Simulation summary

Formula & Case & Theory & Remark & Hf 4f7/2 BE (vs. E_vac of the adsorbate-free surface, one-point calibration to experiment) [eV] \\
\hline
hydroxylated monoclinic HfO₂ (-111) facet with 2.3 terminal OH and 2.3 μ-OH groups per nm² & surface Hf atom (bonded to 6 O, and to As of the adsorbate; 1.9 Å below the adsorbate-free surface's top heavy atom) beside intact adsorbed AsH3, surface coverage 0.76 nm⁻² & PBEsol ΔSCF on r2SCAN+rVV10 geometries & its lab check passed, but had no case like this; its calibration, in a metal, may not carry over; less sure for a transition metal in a compound & 21.07 \\